DFT results

crystal; space group; system; method; remark; result
SiO2-on-silicon system with (110) substrate orientation; -; "Si atom (bonded to 3 O at 1.61 to 1.64 Å and 1 Si at 2.43 Å; 1.3 Å from the defect's centre; 0.6 Å into the amorphous SiO2 from the interface) at an O vacancy (charge 0; 0.2 Å into the amorphous SiO2 from the interface) in a stack"; PBEsol ΔSCF on HSE06 geometries; "atoms' shifts narrowly missed their lab check; one small model of the interface; the frozen core made Si's shifts 12% too large in test molecules; includes this model's interface dipole"; "Si 2p XPS chemical shift from the mean binding energy inside the defect-free silicon 2.24 eV; Si 2p ΔBE (initial-state part, ref. mean BE inside the Si without the defect) 1.20 eV; screening contribution to the Si 2p binding-energy shift with respect to the average inside the silicon without the defect 1.04 eV"
*Mo(PF3)2 → *Mo(PF3) + *PF3 on the Si-terminated (110) facet of Mo3Si; -; -; rev-vdW-DF2; -; "Mo–P distance in the transition state, breaking bond 3.21 Å; imaginary frequency of the transition state (magnitude, rigid slab) 116 cm⁻¹; q_Bader(ads) at the TS 0.00 e; zero-point energy correction to the forward activation energy -0.04 eV"
isolated slab with 4 metal-atom layers built from bulk antipolar Pbca Hf0.5Zr0.5O2 in the (010) orientation; -; orientation given in the axes of a 10.0 × 5.2 × 5.1 Å cell, Hf planes alternating with Zr planes, both faces clean; one-shot HSE06 on r²SCAN+rVV10 orbitals and geometries; "not checked against measurements; the k-mesh can miss a band edge"; "ionisation energy I (mean of top and bottom faces) 8.93 eV; mean of the top- and bottom-surface EAs 4.00 eV; theoretical electronic band gap (counting any surface states) 4.93 eV"
interstitial vanadium inside the layer in free-standing monolayer 2H-MoTe2; -; -; r²SCAN+rVV10; such values missed their lab check; "(-1/-2) level relative to the valence band maximum 1.75 eV; (-1/-2) level's depth below the conduction band minimum -0.58 eV; defect level ε(-1/-2) with respect to the vacuum level -3.32 eV"
the gas-phase silylation NbF5 + Si2H6 → Nb(SiH3)F4 + SiH3F; -; -; transition-state theory with Eckart tunneling on PBE0-D3(BJ)//ωB97X-D3(BJ); "not checked against measurements; part of the path wasn't followed, so the barrier may be higher"; "log10 of the high-pressure-limit rate constant (cm³ molecule⁻¹ s⁻¹) at 100 °C -27.9; log10 of the high-pressure-limit rate constant (cm³ molecule⁻¹ s⁻¹) at 200 °C -25.1; log10 of the high-pressure-limit rate constant (cm³ molecule⁻¹ s⁻¹) at 300 °C -23.2; log10 of the high-pressure-limit rate constant (cm³ molecule⁻¹ s⁻¹) at 400 °C -21.9"
clean W(110); -; "bis(ethylbenzene)molybdenum adsorbed on a full inhibitor layer of pyridine (bound by pyridine → C5H4N* + ½ H2; 4.7 per nm²), 1.48 nm² surface unit cell"; transition-state theory on optB88-vdW//r²SCAN+rVV10; "not checked against measurements; a structure isn't fully relaxed; with estimated vibrations"; "molecular desorption activation energy from the local Arrhenius slope at 250 °C 0.83 eV; log10(k_des/s⁻¹) for molecular desorption at 150 °C 8.5; log10(k_des/s⁻¹) for molecular desorption at 250 °C 10.4; log10(k_des/s⁻¹) for molecular desorption at 350 °C 11.7"
the reaction Mo(OH)Cl4* → MoOCl4* + H* on Si-terminated tetragonal MoSi2(112); -; -; harmonic transition-state theory on r²SCAN+rVV10//rev-vdW-DF2; "the same calculation in rev-vdW-DF2 missed its lab check on barriers; the surface itself rearranges"; log10 of the backward rate constant in site⁻¹ s⁻¹ at 300 °C and unit coverages 1.3
a-Si2N2O (NH2: 1.7 nm⁻², OH: 3.4 nm⁻², NH: 3.4 nm⁻²); -; (dimethylamino)trimethylsilane adsorbed, supercell area 1.18 nm², p_gas = 10 Pa; transition-state theory on HSE06-D3(BJ)//r²SCAN+rVV10; "not checked against measurements; one patch of a glass that a learned potential made; the slab has a lower form"; log10(θ) at adsorption-desorption equilibrium for the intact molecule, 250 °C, reactions ignored -6.5
diamond cubic Si; Fd-3m; Se on Si's site next to a vacancy of Si, charge 0, spin 1, about C3v symmetry, nucleus: Si with 4 Si at 2.35 to 2.37 Å, 2.37 Å from the atom with the most spin, mean of 6 alike; r²SCAN on HSE06 geometries; "the ground state is unsure; the isotropic part lacks core polarization"; "isotropic hyperfine interaction with the ²⁹Si nucleus -11.8 MHz; ²⁹Si dipolar hyperfine coupling T (A∥ = a_iso + 2T) -2.25 MHz"
V adatom on free-standing N-doped monovacancy graphene, with the 3 atoms around the C vacancy replaced by N; -; -; RPBE on r²SCAN+rVV10 geometries; "not checked against measurements; leaving the opening costs more"; through-plane migration barrier across the sheet from the landing site 2.47 eV
polar o-Hf0.5Zr0.5O2 with 18.8% of the cations replaced by Gd and 4.69% of the O sites left vacant as compensation; -; fully relaxed, one Hf13Zr13Gd6O61 special quasirandom structure (SQS), single-domain, x_1 along the long axis and x_3 along P, with P referenced to fluorite; hybrid DFT (HSE06); "not checked against measurements; the polar phase is strongly distorted; a more distorted form of the stress-free polar phase is lower"; "piezoelectric modulus e33 -0.39 C/m²; piezoelectric modulus e31 -0.15 C/m²; piezoelectric modulus e32 -0.44 C/m²; piezoelectric modulus e15 -0.01 C/m²; piezoelectric modulus e24 0.54 C/m²"
gaseous CoCl2(OH2); -; name: aquadichlorocobalt; ωB97X-D3(BJ); -; "maximum Hirshfeld spin population ρs(Cl) 0.12; Hirshfeld spin population on the aqua ligand 0.05"
amorphous In-Ga oxide (In:Ga = 1:2); -; "O atom (neighbours Ga at 1.88 Å (which has 4 O), Ga at 2.08 Å (5 O), In at 2.22 Å (5 O), In at 2.35 Å (6 O); 2.41 Å from the defect) at an O vacancy (charge +1; the missing O was bonded to 1 In and 2 Ga; nearest metals Ga at 1.5 Å, Ga at 1.9 Å, In at 2.4 Å, Ga at 3.5 Å and Ga at 3.5 Å)"; HSE06 on r²SCAN geometries; "a learned potential made the glass; this form is never the stable one in HSE06"; "Ns↑ − Ns↓ in the atom's PAW sphere 0.005 electrons; l = 1 projected spin population in the atom's PAW augmentation sphere 0.059 electrons"
β-Si3N4; P6_3/m; point defect Ge_Si, charge -1, spin 1/2, about Cs symmetry, nucleus: Si with 4 N at 1.65 to 1.74 Å, 3.03 Å from the atom with the most spin, mean of 2 alike; r²SCAN on HSE06 geometries; "this charge is never the stable one; the isotropic part lacks core polarization"; "isotropic hyperfine interaction with the ²⁹Si nucleus -41.0 MHz; ²⁹Si dipolar hyperfine coupling T (A∥ = a_iso + 2T) -4.54 MHz"
hydroxylated α-Al2O3(0001), with 15.3 bridging OH per nm², after adsorbing 2.9 HCl per nm²; -; 1.37 nm² cell; r²SCAN+rVV10; -; "avg. Bader partial charge, added Cl on 1 H -0.60 e; mean length of the Cl-H bonds formed by added Cl with H coordination number 1 1.542 Å"
gas-phase Ru(N2)⁺ production via e⁻ + Ru(CO)(N2) → Ru(N2)⁺ + CO + 2e⁻; -; -; CCSD(T)//ωB97X-D3(BJ); "not checked against measurements; a large triples correction"; thermochemical threshold at 0 K 9.21 eV
cleavage of the SiFI–F bond in gas-phase SiF2I; -; -; CCSD(T)//ωB97X-D3(BJ); not checked against measurements; bond dissociation energy at 0 K 4.66 eV
low-density non-crystalline InGaZnO4 (mass density 4.75 g/cm³); -; "In atom (bonded to 5 O; 3.54 Å from the defect) at an O vacancy (charge +2; the missing O was bonded to 2 In and 1 Zn; nearest metals In at 2.2 Å, Zn at 2.3 Å, In at 2.4 Å, Ga at 3.2 Å and In at 3.5 Å)"; DFT (r2SCAN); "not checked against measurements; a learned potential made the glass; includes a lasting rearrangement of the glass; without the cell's charged background, about 0.2 eV higher per unit of positive charge; with the core hole its sign may differ"; "initial-state In 1s core-level binding energy shift relative to the In average in the defect-free film 0.50 eV; initial-state contribution to the In 1s binding energy shift, referenced to the same atom with no defect present 0.35 eV"
amorphous HfO2 with 6.7 OH per nm²; -; "reaction O-H* + HfCp2Cl2 → O-Hf(C5H5)Cl2* + CpH (HfCp2Cl2 = dichlorobis(cyclopentadienyl)hafnium) at a full inhibitor layer of acetylacetone (enol) (bound by Hacac + OH* → C5H7O2* + H2O; 3.3 per nm²), less one molecule per cell,, 1.19 nm² cell"; rev-vdW-DF2//r²SCAN+rVV10; "not checked against measurements; from a constrained structure, not a true saddle; one patch of a glass that a learned potential made"; "ETS relative to the separated reactants 2.00 eV; activation energy from the adsorbed state 2.59 eV; shift of the transition-state energy by the inhibitor, inhibited less uninhibited surface, each at its best site 2.42 eV"
dissociation of adsorbed BN into adsorbed B and N on Si-terminated NiSi2(111); -; -; RPBE//rev-vdW-DF2; the surface itself rearranges; forward activation barrier from the adsorbed reactant 2.23 eV
gas-phase dissociative electron attachment e⁻ + Ti(NMe2)2(OH) → Ti(NMe2)(OH) + NMe2⁻; -; -; ωB97M-V//ωB97X-D3(BJ); not checked against measurements; thermochemical threshold at 0 K 3.05 eV
hydrogenated a-SiCN containing 39 atom % H (Si36N22C28H54 supercell); -; reaction Si-N + HCl → Si-Cl + H-N of one molecule with one Si-N bond, at one 1.77 Å bond picked as typical, with the attacked Si bonded to 3 N and 1 C, and the leaving N to 3 Si at angles of 118° and 122° to the bond, at the transition state; r²SCAN+rVV10; "the glass is a bond-switching model; the highest of 2 saddles"; "net atomic charge on the attacked Si (Bader) 2.85 e; AIM charge on the departing nitrogen atom -1.97 e; QTAIM charge of the molecule's Cl atom -0.76 e; Bader charge of the transferred hydrogen 0.44 e"
TiN(111) with a complete O monolayer at the would-be N positions and 1/3 ML of H bound to O; -; "F atom (bonded to B; accepting an H bond from O; one of 3 alike) of intact adsorbed BF3, 1.08 nm⁻² coverage"; r²SCAN on r²SCAN+rVV10 geometries; an idealized termination; "atoms-in-molecules (AIM) charge on F in the ground state -0.84 e; net Bader charge of the core-ionized fluorine atom, core-hole charge included -0.02 e; change in adsorbate Bader electron population from the ground state to the core-hole state (overestimates electron transfer) 0.18"
gas-phase dissociative electron attachment e⁻ + AgCl(PMe3) → Ag(PMe3) + Cl⁻; -; -; PBE0-D3(BJ)//ωB97X-D3(BJ); not checked against measurements; thermochemical threshold at 0 K 0.98 eV
α-cristobalite SiO2(101) with 4.9 single silanols per nm²; -; "B atom (in B2H5; bonded to 4 H and B) of the adsorbed product of the step O-H* + B2H6 → O-B2H5* + H2, coverage 0.61 per nm²"; r²SCAN+rVV10; the product may have lower forms; "smallest bonded B–H distance 1.19 Å; max. B-H bond distance 1.28 Å; B–B bond length 1.77 Å; vertical offset Δz from the highest non-H atom of the pre-adsorption surface 2.3 Å"
orthorhombic Pca2₁ Hf0.75Zr0.25O2; -; stress-free, single Hf24Zr8O64 special quasirandom structure, collective polarization reversal through the nonpolar tetragonal intermediate; DFT (r2SCAN); "the same calculation in r2SCAN+rVV10 missed its lab check; real films switch at far lower fields"; "intrinsic Ec from the steepest slope of the path (forward) 17.0 MV/cm; Ec (intrinsic, max. path slope, backward) 16.7 MV/cm"
monolayer SnTe (SnS type); -; at +4% strain along the zigzag axis with the other axis held, in a form with the polar displacement turned along the zigzag axis, on the polar form's lattice; DFT (r2SCAN); not checked against measurements; ΔE vs. the polar structure 1.11 meV per 4-atom cell
amorphous 5:1:3 indium-gallium-zinc oxide; -; "O atom (bonded to 4 In; 2.54 Å from the defect) at an O vacancy holding one H (charge +1; as H on metal; the missing O was bonded to 3 In and 1 Zn; nearest metals Zn at 1.8 Å, In at 2.2 Å, In at 2.3 Å, In at 2.5 Å and In at 3.6 Å)"; DFT (r2SCAN); "such values missed their lab check; a learned potential made the glass"; "¹⁷O quadrupole coupling constant (C_Q) 2.60 MHz; asymmetry ηQ of the quadrupole coupling tensor 0.88"
H-covered AlN(0001)-2×2 with N adatoms; -; neutral In atom on Al's site, 1.00 nm² surface cell; HSE06-D3(BJ)//r²SCAN+rVV10; r2SCAN+rVV10 missed its lab check; "segregation energy from the fifth atomic layer to the top atomic layer (a covered site) (negative if favourable) -0.64 eV; segregation energy from the fifth atomic layer to the top atomic layer (a site that bears an adatom) (negative if favourable) -1.01 eV; segregation energy from the fifth atomic layer to the third atomic layer (negative if favourable) -1.03 eV"
an extra Mo atom in amorphous Ni60Nb40; -; relaxed from the largest voids, mean over sites; PBEsol on r²SCAN geometries; "not checked against measurements; a learned potential made the glass; some hops end in hardly any well"; solution energy at the transition state of the lowest-barrier hop (bulk Mo reference) 2.40 eV
Th at the coincidence interface of Ir(111) with N-terminated TiN(111); -; one solute atom per 1.02 nm², matched at 16:13 surface cells, rotated by 13.9°, TiN strained by 0.8% and 0.8%; DFT (PBEsol); "the same calculation in r2SCAN missed its lab check; an idealized interface, with no sites tried inside the TiN"; change in ideal work of separation per segregant atom, Rice-Wang thermodynamic model, segregant on the Ir fracture surface (negative if embrittling) -0.11 eV
*CH3NH2 → *CH3 + *NH2 on the Si-terminated (10-12) facet of TaSi2; -; -; harmonic transition-state theory on RPBE//rev-vdW-DF2; -; "log10 k_fwd (s⁻¹) at 200 °C -1.7; log10 k_fwd (s⁻¹) at 300 °C 1.2; log10 k_fwd (s⁻¹) at 400 °C 3.3; log10 of the backward rate constant in site⁻¹ s⁻¹ at 300 °C and unit coverages -8.1; common logarithm of the reaction probability per molecule striking the surface from the gas at 300 °C -12.7"